zinc substituting for aluminum near the interface of amorphous Al₂O₃ on amorphous InGa₃Zn₂O₈, 1.3 Å deep in the a-Al₂O₃ layer measured from interface 2, bonded to 4 O by TASK (remark: one site in one model; one charge is only metastable; the glass itself may hold the carrier; involves a charge at which the stack's own anions bond to each other; a charge may be bound only by the small cell; the same calculation in HSE06 missed its lab check) → Fermi level above the amorphous InGa₃Zn₂O₈ VBM at which charge states +1 and 0 have equal formation energy -0.74 eV
missing O atom with N added, near the boundary of amorphous HfO₂ on amorphous InGa₃Zn₂O₈, z = 5.8 Å into amorphous HfO₂, with z = 0 at interface 1 by TASK (remark: one site in one model; a metastable level in HSE06; the defect moves or rebonds away from this site; includes a wider rearrangement of the stack; the same calculation in HSE06 missed its lab check) → Fermi level above the amorphous InGa₃Zn₂O₈ VBM at which charge states +3 and +2 have equal formation energy 1.62 eV, Fermi level above the amorphous InGa₃Zn₂O₈ VBM at which charge states +2 and +1 have equal formation energy 2.20 eV, Fermi level above the amorphous InGa₃Zn₂O₈ VBM at which charge states +1 and 0 have equal formation energy 1.50 eV